Computed values

Task: estimate the ωB97M-V//ωB97X-D3(BJ) result for gaseous HfO(OH) (name: hydroxooxohafnium).
Answer: Hf 6s weight in the excess-electron MO of the relaxed anion 70 %, Hf 5d weight in the excess-electron MO of the relaxed anion 14 %, weight of the relaxed anion's excess-electron orbital outside the span of the occupied free-atom shells 12 % and root-mean-square orbital radius r$_{rms}$ of the excess electron (relaxed anion) 2.2 Å